{"formula": "LiZnI5", "sg": "Cm", "xc": "r2SCAN", "ε_inf": 3.88, "frequency of the lowest Γ-point optical mode [cm⁻¹]": -14, "top of the phonon spectrum at Γ with the LO–TO correction applied [cm⁻¹]": 372}
{"formula": "K2W2O7", "sg": "P2_1/c", "xc": "r2SCAN", "ε_inf": 3.80, "frequency of the lowest Γ-point optical mode [cm⁻¹]": 26, "top of the phonon spectrum at Γ with the LO–TO correction applied [cm⁻¹]": 927, "average polar-mode frequency ⟨ω⟩ [cm⁻¹]": 167}